Computed values

HfSn2S4Se2 in Cm (+2.4% biaxial strain in the (001) plane) was studied in PET-OMAD-S+D3(BJ) (machine-learned potential), where its lowest optical phonon frequency at Γ (imaginary shown as negative) equals 49.26 1/cm.

Within optB88-vdW, CaRu$_{2}$GeAs in I4mm, tetragonal (+1% biaxial strain in the (100) plane) is found to have a volume per atom of 19 A^3/atom.